Formula & Symmetry & Theory & Hill-averaged shear modulus G$_H$ [GPa] & Young's modulus (Voigt–Reuss–Hill average) [GPa] & VRH Poisson's ratio & Longitudinal sound velocity v$_l$ (polycrystalline) [km s⁻¹] & v$_t$ (polycrystal) [km s⁻¹] & θ$_D$ from elastic constants [K] \\
\hline
Ta$_5$Cr & C2/m & PET-OMat-S (machine-learned potential) & 39.52 & 111.0 & 0.404 & 3.999 & 1.603 & 209.3 \\